First-principles data

Formula & Case & Theory & Remark & 0 K thermochemical threshold energy [eV] \\
\hline
gas-phase dissociative ionization e⁻ + Mo(EtCp)(CO)2(NO) → Mo(EtCp)(CO)(NO)⁺ + CO + 2 e⁻ & - & B2GP-PLYP-D3(BJ)//ωB97X-D3(BJ) & not checked against measurements; the double hybrid and the other functionals disagree; spin-contaminated & 9.91 \\
gas-phase dissociative electron attachment e⁻ + IrCp(thf) → Ir(thf) + Cp⁻ & thf: tetrahydrofuran & r²SCAN-D4//ωB97X-D3(BJ) & not checked against measurements; includes a large, rough spin-orbit shift; a ground state's spin is unsure & 1.84 \\
electron ionization of gaseous WCl3(NH2) with neutral loss of WCl3 to leave NH2⁺ and 2 free electrons & - & ωB97M-V//ωB97X-D3(BJ) & not checked against measurements & 14.70 \\
Cl⁻ formation from gaseous SiCl2(OSiH3) by electron-induced ion-pair dissociation, leaving SiCl(OSiH3)⁺ & - & ωB97M-V//ωB97X-D3(BJ) & not checked against measurements & 8.17 \\